decomposition of SiH3CH3* to SiH2CH3* + H* over silicon-terminated tetragonal MoSi2(112) with preadsorbed iodine (5.6 atoms/nm²), 1.24 nm² of surface per periodic cell; rev-vdW-DF2 (remark: this method missed its lab check on clean surfaces' barriers; the surface itself rearranges; the barrier may be far too high, as the path may not begin at the reactant's lowest pose; the layer rearranges into a higher form than its reference, and a lower one may exist; the search may have missed a lower arrangement of the layer); energy barrier for the surface reaction from the adsorbed initial state: 1.04 eV